DFT results

Compound & Space group & System & Functional & Remark & Result \\
\hline
LiNbO3-type zinc metagermanate & - & - & TPSS & - & harmonic mean of the directional hole effective masses 2.593 m_e \\
CSi3O8 & C2/m & - & LDA & - & harmonic mean of the directional hole effective masses 1.484 m_e \\
GaAlSb2 & F-43m & - & optB88-vdW & - & harmonic mean of the directional hole effective masses 0.088 m_e \\
MgGe2ZrO5 & P3m1 & +1.5% biaxial strain in the (0001) plane & LDA & - & harmonic mean of the directional hole effective masses 3.811 m_e \\
Al3PAs2 & P3m1 & - & PBEsol & - & harmonic mean of the directional hole effective masses 0.269 m_e; Hill shear modulus 41.45 GPa; Hill-averaged Young's modulus 105.4 GPa; second-order elastic constant C11 140.3 GPa; second-order elastic constant C12 49.54 GPa \\
K2SnCSiO7 & P21/m & - & PBEsol & doubtful & harmonic mean of the directional hole effective masses 7.628 m_e \\
Sn2GeSiO8 & Pmmm & biaxially strained by +2% in the (100) plane, cell otherwise fixed & PBE & - & harmonic mean of the directional hole effective masses 1.711 m_e; E_strain 9.062 meV/atom; mean in-plane normal stress in the tension-positive convention 6.742 GPa \\
lithium calcium orthosilicate (Li2CaSiO4) & I-42m & - & SCAN & - & harmonic mean of the directional hole effective masses 2.181 m_e \\
beta-beryllium monoxide & - & - & PBEsol & - & harmonic mean of the directional hole effective masses 1.246 m_e \\
LaAgO2 & R-3m & - & LDA & - & harmonic mean of the directional hole effective masses 1.233 m_e \\
HfWO5 & I4mm & - & LDA & doubtful & harmonic mean of the directional hole effective masses 1.532 m_e \\
WMoS4 & P-6m2 & ε_biax = +1.2% in the (0001) plane & vdW-DF & - & harmonic mean of the directional hole effective masses 0.795 m_e; E_strain 4.356 meV/atom; mean in-plane normal stress in the tension-positive convention 2.897 GPa \\